Within a mean-field microkinetic model on rev-vdW-DF2 (worse than guessing on published processes), thermal ALD of Cu on Cu(111) from [Cu(iPr-amd)]2, then (CH3)3CNH2 (doses: 10 Pa for 2 s then 100 Pa for 10 s, with 5 s purges, iPr-amd: N,N'-diisopropylacetamidinate) (remark: this model missed its lab check; the precursor already loosens a ligand as it lands; the model has no sink for the precursor's carbon, so any that stays limits growth; unlimited, CVD-like growth from an endless supply of gas, with solid C favoured) is found to have a net growth per cycle (GPC) of Cu at 400 °C of 21000 atoms/nm².